Simulation summary

(001) monoclinic PmTl3Cl6 surface [P21/c]; r2SCAN+rVV10 (remark: perhaps lowered by a distortion); surface energy 0.21 J m-2
hexagonal Fe3CaB2 [P6/mmm]; DFT-r2SCAN; ΔHf -0.13 eV/atom
(100) mercury thioindate thiospinel surface; DFT-r2SCAN; surface energy 0.42 J m-2
trigonal Sc2Ge3Br12 [P-31m]; r2SCAN+rVV10; crystal density 4.17 g/cc; decomposition energy (negative if stable) 12 meV atom⁻¹; energy of cohesion 3.46 eV/atom
PbVO4 [C2/c]; r2SCAN+U; magnetic moment per atom 0.00 μB/atom
tetragonal Al7Ga8Cu16BiTe32 [P-4]; HSEsol; magnetic moment per atom 0.00 μB/atom
monoclinic Zn3MgO4 [Cm]; DFT-r2SCAN; ΔHf -1.95 eV/atom
ScTiTaOs4Al [P4/mmm], (113) surface; DFT-r2SCAN; vacuum work function 4.33 eV
(100) orthorhombic RuPdSbTe3 surface [Pca21]; r2SCAN+rVV10; vacuum work function 4.73 eV
hexagonal dibarium silicide [P-62m]; DFT-r2SCAN; shear modulus G 13 GPa; E-modulus 34 GPa
monoclinic Hf3Ca8GeO16 [P21/m]; DFT-r2SCAN; bulk modulus B0 116 GPa
rhombohedral Mo3Hf13N16 [R3m]; DFT-r2SCAN; crystal density 12.95 g/cc; decomposition energy (negative if stable) 108 meV atom⁻¹; energy of cohesion 7.12 eV/atom; density of states at the Fermi energy 0.26 per eV per atom